First-principles data

Formula	Symmetry	Theory	Square root of the a-axis mean-square displacement of Cs at 298 K [Å]	r.m.s. amplitude of vibration of cesium parallel to the b axis at 298 K [Å]	rms thermal displacement of Cs atoms parallel to c at 298 K [Å]	Square root of the a-axis mean-square displacement of Nd at 298 K [Å]	r.m.s. amplitude of vibration of neodymium parallel to the b axis at 298 K [Å]	rms thermal displacement of Nd atoms parallel to c at 298 K [Å]
CsNdTe3Zn	Cmcm	r2SCAN+rVV10	0.144	0.145	0.201	0.104	0.145	0.111